Crystal, System, Method, Remark, Core-level shift (CLS) of Al 2p3/2 relative to aluminum coordinated to 3 C in the free AlMe3 molecule [eV]
hydroxyl-covered (0001) face of alpha-Al2O3 bearing 15.3 bridged OH groups per square nanometre, "Al atom (in C2H6AlO; bonded to O and C, and to 2 O of the surface) of the adsorbed product of the step O-AlMe2* + H2O2 → O-AlMe(OMe)* + H2O (earlier: AlMe3 monomer binds at O-H and loses Me as CH4), at a coverage of 0.73/nm²", PBEsol ΔSCF on r2SCAN+rVV10 geometries, not checked against measurements; the product may have lower forms, -1.95